Calculations on tungsten disulfide in P63/mmc, No. 194 (+1% [11-20] uniaxial strain) with PBE+D3(BJ) yield a static k value of 12. Calculations on SbI3Cl8 in P-1, No. 2 (+1% [100] uniaxial strain) with PBE+D3(BJ) (remark: doubtful) yield a static k value of 7. Calculations on beta-cesium chloride (+1% [111] uniaxial strain) with PBEsol yield a static k value of 6. Experiment gives unstrained CsCl (Pm-3m) a static permittivity of 6.968 (300 K). Calculations on LiNbO3 in R3m with PBE yield a static k value of 24. In the lab, LiNbO3 (R3c) shows a static permittivity of 28 (single crystal, along polar axis).